First-principles data

Crystal & Case & Functional & Remark & Initial-state O 1s core-level binding energy shift relative to the O average in the defect-free film [eV] & Defect-induced initial-state shift in the O 1s binding energy of the same atom [eV] \\
\hline
amorphous InGaZnO_x (In/Ga/Zn molar ratio 1/4/1) & O atom (bonded to 1 In, 1 Ga and 1 Zn; 2.98 Å from the defect) at interstitial H (charge -1; as H on metal; nearest metals Ga at 1.5 Å, Ga at 2.6 Å, Ga at 2.6 Å, In at 2.9 Å and Zn at 3.2 Å) & DFT-r2SCAN & not checked against measurements; a learned potential made the glass; usually not the lowest form at this charge; includes a lasting rearrangement of the glass; without the cell's charged background, about 0.2 eV higher per unit of positive charge; with the core hole its sign may differ & -0.29 & -0.13 \\
amorphous InGaO_x (In/Ga = 2/1) & O atom (bonded to 4 In; 3.00 Å from the defect) at interstitial H (charge -1; as H on metal; nearest metals Ga at 1.5 Å, In at 2.5 Å, Ga at 2.6 Å, Ga at 3.1 Å and In at 3.4 Å) & DFT-r2SCAN & not checked against measurements; a learned potential made the glass; usually not the lowest form at this charge; includes a lasting rearrangement of the glass; without the cell's charged background, about 0.2 eV higher per unit of positive charge; with the core hole its sign may differ & 0.00 & 0.15 \\